transition-state theory on rev-vdW-DF2//r2SCAN+rVV10 (no better than guessing on published processes) run on bare Ru(0001) vs. a-HfO2 (6.7 OH/nm²), initial uptake of tricarbonyl(2,3-dimethylbutadiene)ruthenium with no inhibitor, 10 Pa precursor partial pressure (remark: this method missed its lab check on sticking probabilities; first steps on ideal surfaces, not a film's selectivity; one patch of a glass that a learned potential made; this approach missed its lab check on selectivity; uptake on HfO2 may be too low; uptake on Ru(0001) may be too high) finished: log10 of the uptake rate on Ru(0001) over that on HfO2 (150 °C) = 17.1, log10 of the uptake rate on Ru(0001) over that on HfO2 (250 °C) = 14.9, log10 of the uptake rate on Ru(0001) over that on HfO2 (350 °C) = 13.3